Simulation summary

C (Fd-3m), in shear on (001) along [110], other stresses relaxed by r²SCAN → distance between the C-C neighbours that the load stretches most (at 0% shear strain) 1.541 Å, distance between the C-C neighbours that the load stretches most (at 1.4% shear strain) 1.551 Å, distance between the C-C neighbours that the load stretches most (at 3.5% shear strain) 1.566 Å, distance between the C-C neighbours that the load stretches most (at 7% shear strain) 1.594 Å, distance between the C-C neighbours that the load stretches most (at 10.5% shear strain) 1.627 Å, distance between the C-C neighbours that the load stretches most (at 14% shear strain) 1.664 Å